Calculations on the reaction HfCp(NH)Cl3* → HfCpCl3* + NH* on Hf/N-terminated HfN(100) with RPBE//rev-vdW-DF2 (remark: this method puts whole depositions too far uphill) yield a ΔE of reaction with adsorbates at infinite separation of 1.66 eV.

Calculations on the reaction CCTBA → CO* + C11H10Co2O5* (dissociative adsorption) on clean (111) surface of Cu (in-plane supercell area 0.88 nm²) with r2SCAN+rVV10 (remark: not checked against measurements) yield a product energy referenced to the separated reactants of -2.49 eV.

With optB88-vdW//rev-vdW-DF2, we obtain for the reaction Co(tmeda)* → Co* + tmeda* on Co/Si-terminated CoSi2(110) (tmeda: tetramethylethylenediamine) (remark: this method puts whole depositions too far uphill) a ΔE of reaction with adsorbates at infinite separation of -0.59 eV.

Calculations on CF$_2$C(O)CC(CF$_2$)O* → CF$_2$C(O)CC(CF)O* + F* on Al/Cu-terminated η2-CuAl(001) (axes b < c < a) with RPBE//rev-vdW-DF2 (remark: not checked against measurements) yield a ΔE of reaction with adsorbates at infinite separation of -1.48 eV.

Calculations on AlH$_3$F(ads) → AlH$_3$(ads) + F(ads) on Al-terminated D023-ZrAl$_3$(110) with rev-vdW-DF2 (remark: this method puts whole depositions too far uphill) yield a ΔE of reaction with adsorbates at infinite separation of -0.21 eV.

With RPBE//rev-vdW-DF2, we obtain for the reaction Al(CH3)2* → Al(CH3)* + CH3* on Al-terminated Ni2Al3(10-11) (remark: this method puts whole depositions too far uphill) a ΔE of reaction with adsorbates at infinite separation of -0.75 eV.

Calculations on the reaction Si$_2$H$_6$* → 2 SiH$_3$* on Si-terminated NbSi$_2$(10$\bar{1}$2) precovered with 7.8 CH$_3$ per nm² (slab cell with a surface area of 1.53 nm²) with rev-vdW-DF2 (remark: not checked against measurements; the surface itself rearranges; an adsorbed state may be short-lived; it may split as it lands; the layer rearranges into a higher form than its reference, and a lower one may exist; may include a further rebuilding of the surface) yield a ΔE of reaction with adsorbates at infinite separation of -0.62 eV.

With r2SCAN+rVV10//rev-vdW-DF2, we obtain for the reaction N2H4* → NH2NH* + H* on Ru(0001) precovered with 1.3 cod per nm² (1.59 nm² cell, cod: 1,5-cyclooctadiene) (remark: not checked against measurements) a ΔE of reaction with adsorbates at infinite separation of -0.91 eV.

With r2SCAN on r2SCAN+rVV10 geometries, we obtain for the reaction Si-CH3 + CH3OH → Si-OCH3 + CH4 of one molecule with one Si-CH3 bond in organosilicate glass (SiCOH) with CH3/Si = 1 (Si$_{22}$C$_{22}$O$_{33}$H$_{66}$ model) (one typical bond, r = 1.84 Å, θ(Si–C–X) = 110°/111°/112°, nearest neighbors of attacked Si: 3 O and 1 C, of leaving C: 3 H and 1 Si) (remark: the same calculation in r2SCAN+rVV10 missed its lab check on reaction energies; the glass is a bond-switching model) an overall reaction energy from the separated molecule and glass to the reacted glass and gaseous by-product (negative if exothermic) of -1.14 eV.

With RPBE//rev-vdW-DF2, we obtain for the reaction H2O* + I* → HI* + OH* on Al/Cu-terminated θ-CuAl2(101) (remark: not checked against measurements) a ΔE of reaction with adsorbates at infinite separation of 0.81 eV.

With r2SCAN on r2SCAN+rVV10 geometries, we obtain for the reaction Si-Si + H2S → Si-SH + H-Si of one molecule with one Si-Si bond in hydrogenated amorphous silicon carbide (a-SiC:H, 42 at.% H, Si$_{40}$C$_{44}$H$_{60}$ cell) (at one 2.21 Å bond picked for a low transition state, with the attacked Si bonded to 1 H, 2 C and 1 Si, and the leaving Si to 3 C and 1 Si at angles of 88°, 100° and 115° to the bond) (remark: the same calculation in r2SCAN+rVV10 missed its lab check on reaction energies; the glass is a bond-switching model; other bonds change too; the attacked bond doesn't fully break) an energy change on reaction, starting from the free gas and the gas-free glass (negative when favoured) of 1.30 eV.

With RPBE//rev-vdW-DF2, we obtain for the reaction cyclo[CH$_2$CH$_2$CH$_2$CH$_2$CH$_2$CH]* → cyclo[CH$_2$CH$_2$CH$_2$CH$_2$CHCH]* + H* on Si/Ti-terminated C54-TiSi$_2$(131) (axes a < b < c) (remark: not checked against measurements) a ΔE of reaction with adsorbates at infinite separation of 0.55 eV.

With r2SCAN+rVV10, we obtain for the reaction Ga(C2H5)2* → GaC2H5* + H* + C2H4(g) (β-hydride elimination; the group's β H atom goes to a surface Ge atom that is three or more bonds from its site) at the two atoms of one dimer (Ge-Ga(C2H5)2 and Ge-H) on otherwise adsorbate-free Ge(001)-(2×1) (in-plane supercell area 2.56 nm²) (remark: not checked against measurements; the surface rearranged as it relaxed) an energy of reaction to the separated products of 0.60 eV, a ΔE$_r$ to the adsorbed product state, prior to desorption of 0.17 eV and a ΔE$_{des}$ of the gaseous product of 0.44 eV.

Calculations on H$_2$O$_2$* → 2 OH* on Cl-precovered Rh(111) (6.0 Cl/nm²) (slab cell with a surface area of 1.01 nm²) with rev-vdW-DF2 (remark: not checked against measurements; an adsorbed state may be short-lived) yield a ΔE of reaction with adsorbates at infinite separation of -2.13 eV.

Calculations on SiHI$_2$(a) → SiHI(a) + I(a) on the Si-terminated (110) face of Mo$_5$Si$_3$ with rev-vdW-DF2 (remark: not checked against measurements) yield a ΔE of reaction with adsorbates at infinite separation of -0.58 eV.

Calculations on the dissociation AlH(CH$_3$)$_2$* → Al(CH$_3$)$_2$* + H* on the mixed Al/Ni-terminated NiAl(110) surface precovered with 2.4 dmap per nm² (1.64 nm² cell, dmap: 1-dimethylamino-2-propoxide) with rev-vdW-DF2 (remark: this method puts whole depositions too far uphill; the layer rearranges into a higher form than its reference, and a lower one may exist; an adsorbed state may be short-lived; the layer rearranges into a lower form than its reference; the layer has a lower arrangement that the search missed) yield a ΔE of reaction with adsorbates at infinite separation of -0.07 eV.

With rev-vdW-DF2 on r2SCAN+rVV10 geometries, we obtain for the reaction Si-O + H2O → Si-OH + H-O of one molecule with one Si-O bond in amorphous TiSi2O6 (at one 1.61 Å bond picked for a low transition state, with the attacked Si bonded to 4 O, and the leaving O to 1 Si and 2 Ti at angles of 111° and 138° to the bond) (remark: the same calculation in r2SCAN+rVV10 missed its lab check on reaction energies; a learned potential made the glass; other bonds change too; the search is unsure in glasses with a metal; the attacked bond doesn't fully break; counted from a lower form of the glass) an energy change on reaction, starting from the free gas and the gas-free glass (negative when favoured) of -0.43 eV.

Calculations on the surface dissociation step RuF3* + * → RuF2* + F* on Al/Ru-terminated RuAl(110) with optB88-vdW//rev-vdW-DF2 (remark: this method puts whole depositions too far uphill) yield a ΔE of reaction with adsorbates at infinite separation of -0.28 eV.

Calculations on the reaction NiCl2* + H* → NiCl* + HCl* on Ni-terminated δ-Ni2Si(100) (axes b < a < c) precovered with 11.5 H per nm² (slab cell with a surface area of 1.05 nm²) with RPBE//rev-vdW-DF2 (remark: this method puts whole depositions too far uphill; an adsorbed state may be short-lived) yield a ΔE of reaction with adsorbates at infinite separation of -0.24 eV.

Calculations on the splitting of adsorbed SiCl$_2$F into adsorbed SiClF and one chlorine adatom on the silicon-terminated (210) face of HfSi (axis lengths b < c < a) with r2SCAN+rVV10//rev-vdW-DF2 (remark: not checked against measurements) yield a ΔE of reaction with adsorbates at infinite separation of -0.10 eV.

Calculations on NH$_3$* → NH$_2$* + H* on Ir(211) precovered with 9.1 NH/nm² (slab cell with a surface area of 1.09 nm²) with optB88-vdW//rev-vdW-DF2 (remark: not checked against measurements; the layer rearranges into a higher form than its reference, and a lower one may exist) yield a ΔE of reaction with adsorbates at infinite separation of 0.54 eV.

Calculations on the etch step COF2(g) → COF (on 1 Al and 1 N) + F (on 1 Al), with the surface's Al-N formed, and Al-N parted (COF2 breaking its C-F bond) on clean AlN(10$\bar{1}$0) (A$_{cell}$ = 0.93 nm²) with r2SCAN+rVV10 (remark: not checked against measurements; crowded by its periodic images) yield a relative energy of the product (separated reactants = 0) of -5.23 eV.

Calculations on the reaction Cl* + H* → HCl(g) (recombinative desorption) at two top atoms that face each other across a trough (Ga-Cl and Sb-H) on otherwise adsorbate-free GaSb(110) surface (in-plane supercell area 1.58 nm²) with r2SCAN+rVV10 (remark: not checked against measurements) yield an energy of reaction to the separated products of 0.91 eV, a ΔE$_r$ to the adsorbed product state, prior to desorption of 0.45 eV and a ΔE$_{des}$ of the gaseous product of 0.46 eV.

With RPBE//r2SCAN+rVV10, we obtain for the etch step (*Ge)(*Si)SiCl2 + Cl(g) → (*Ge)SiCl3 + *Si• (Cl• breaking the Si-Si back bond; once the site has reacted with 1 Cl2) on Si$_{0.5}$Ge$_{0.5}$(100)-(2×1) with its dimer atoms each bearing one Cl (1.22 nm² slab cell) (remark: not checked against measurements; includes the strain of a crowded layer; one random arrangement of the alloy; the path was followed in a higher electronic state; without the halogen atom's spin-orbit coupling) an energy of reaction, separated reactants to product of -1.81 eV.

Calculations on the reaction O-AlMe(OiPr)* + O3 → O-Al(OiPr)(CH2-OOOH)* (oxidant's insertion; following O-H* + AlMe2(OiPr) → O-AlMe(OiPr)* + CH4; the grafted Al is bonded to one O and one OH of the surface) on hydroxylated α-Al2O3(0001), with 15.3 bridging OH per nm² (1.37 nm² cell) with RPBE//r2SCAN+rVV10 (remark: not checked against measurements; other bonds change too) yield a product energy referenced to the separated reactants of -3.51 eV.

With RPBE//r2SCAN+rVV10, we obtain for the reaction O-SiH2(NHtBu)* + OH → O-SiH2(OH)* + NHtBu (ligand's substitution by a radical; following O-H* + SiH2(NHtBu)2 → O-SiH2(NHtBu)* + tBuNH2; the grafted Si is bonded to one O of the surface) on α-cristobalite SiO$_2$(101) surface with a single-silanol density of 4.9 nm⁻² (in-plane supercell area 1.63 nm²) (remark: not checked against measurements) an energy of the separated products relative to the separated reactants of -1.32 eV, a reaction energy ΔE, separated reactants → separated products, at the most favorable site found of -1.54 eV, a reaction energy from separated reactants to adsorbed products, before desorption of -1.53 eV and a ΔE$_{des}$ of the gaseous product of 0.21 eV.

With RPBE//rev-vdW-DF2, we obtain for MoO(CH$_2$CHCH$_2$)* dissociation to Mo(CH$_2$CHCH$_2$)* + O* at the (111) surface of molybdenum (remark: this method puts whole depositions too far uphill) a ΔE of reaction with adsorbates at infinite separation of 0.05 eV.

With r2SCAN+rVV10//rev-vdW-DF2, we obtain for H loss from SiH$_3$CH$_3$* to give SiH$_2$CH$_3$* and H* on the Si-terminated (112) facet of tetragonal-phase MoSi$_2$ already carrying 6.5 Br adatoms per nm² (slab cell with a surface area of 1.24 nm²) (remark: not checked against measurements; the surface itself rearranges; the layer rearranges into a higher form than its reference, and a lower one may exist; the layer has a lower arrangement that the search missed) a ΔE of reaction with adsorbates at infinite separation of -0.11 eV.

With HSE06-D3(BJ)//r2SCAN+rVV10, we obtain for the reaction N-WF3(NH2)2* + NH3 → N-WF2(NH2)3* + HF (co-reactant's ligand exchange; following N-H* + WF6 → N-WF5* + HF and then N-WF5* + NH3 → N-WF4(NH2)* + HF and then N-WF4(NH2)* + NH3 → N-WF3(NH2)2* + HF; the grafted W is bonded to one N of the surface; one surface proton has also moved) on β-Si$_3$N$_4$(0001) surface with 6.0 NH$_2$/nm² and 6.0 NH/nm² (A$_{cell}$ = 1.50 nm²) (remark: not checked against measurements) a reaction energy with reactants and products at infinite separation of 1.15 eV, a ΔE$_{rxn}$ (separated reactants → separated products, best site found) of 0.94 eV, a reaction energy from isolated reactants to adsorbed products (before desorption) of -0.15 eV and an energy required to desorb the gaseous product of 1.31 eV.

With RPBE//rev-vdW-DF2, we obtain for the reaction Si2Cl6* → 2 SiCl3* on Sc/Si-terminated ScSi(010) (axes c < a < b) (remark: not checked against measurements) a ΔE of reaction with adsorbates at infinite separation of -0.93 eV.

With r2SCAN+rVV10//rev-vdW-DF2, we obtain for dissociation of adsorbed C$_2$H$_2$ into 2 CH* on Al/Co-terminated CoAl(110) precovered with 7.7 Al(CH$_3$) nm⁻² (slab cell with a surface area of 0.91 nm²) (remark: not checked against measurements; the energy of spin polarization is rev-vdW-DF2's; the slab's lower magnetic state isn't used) a ΔE of reaction with adsorbates at infinite separation of 0.49 eV.

With rev-vdW-DF2, we obtain for the reaction Mo(NH2)Cp2* + H* → Mo(NH2)(Cp)* + CpH* on Mo/N-terminated β-Mo2N(001) (remark: this method puts whole depositions too far uphill; an adsorbate's ring lies on the surface, and has nearly left its metal) a ΔE of reaction with adsorbates at infinite separation of -0.82 eV.